DFT results

Calculations on a (110)-oriented film of Ag5Ba3 (approximately 9 Å thick, with La on the outermost Ba sites) with HSE06 hybrid DFT yield an electronic density of states near the Fermi level (within about 0.2 eV) of 0.547 states/eV per atom.